Simulation summary

GW (G0W0 from HSE06) gives Y4C3 (I-43d) (at 4.5 GPa) a computed direct band gap of 0.881 eV.